PET-MAD-S 1.6 (machine-learned potential) predicts that Nb₄TaZrN₆ (space group P-6m2) has an elastic constant C44 of 171.9 GPa, a Poisson's ratio (Hill average) of 0.203, a longitudinal speed of sound in a polycrystal of 7.226 km/s, a transverse speed of sound in a polycrystal of 4.409 km/s and an elastic Debye temperature of 654.2 K.

hybrid DFT (HSE06) gives GeSbAs2 (space group Cm) (remark: doubtful: it includes the strain energy of another functional's geometry) a formation energy of 0.1 eV per atom.

DFT-PBEsol gives InScS₂ (space group R-3m) a volume of 22 Å³ per atom.

RS-DDH gives ordered Ga₀.₂₅Al₀.₇₅As₀.₅Sb₀.₅ (space group P-4m2) a computed band gap of 1.4 eV.

DFT-PBEsol gives Zn₃SnSSe₃ (space group Pmm2) (remark: doubtful) a hole mass (harmonic mean over directions) of 0.425 m_e.

HSE12 predicts that AgTa₂Br₁₂ (space group P-1) has a density of states within about 0.4 eV of the Fermi level of 0.194 states/eV per atom.

DFT-PBEsol gives Pt₂FeCr (space group I-4m2) a volume of 13 Å³ per atom.

B1WC predicts that CdSr₂I₆ (space group P-31m) (at 1.5 GPa) has a computed smallest direct gap of 3.200 eV.